formula	symmetry	case	functional	remark	result
AuHgS	C2/m	(001) surface, 6.5 Å film	HSE12	-	theoretical band gap 0.00 eV
trigonal Al<sub>6</sub>Au<sub>3</sub>Co	#156	neutral gold vacancy (next to 8 Al and 3 Au), 40-atom cell	PBEsol	-	density of states within about 0.4 eV of the Fermi level 0.246 states/eV per atom
hexagonal BiCa	#194	(10-10)-oriented surface, 16.8 Å film	r2SCAN+SOC	doubtful	density of states within about 0.2 eV of the Fermi level 0.320 states/eV per atom
monoclinic HfLa<sub>2</sub>O<sub>5</sub>	#15	neutral oxygen vacancy (site 3 of 3), 48-atom cell	CAM-B3LYP	-	theoretical widest gap near the Fermi level 3.918 eV; theoretical gap between filled and empty levels 3.834 eV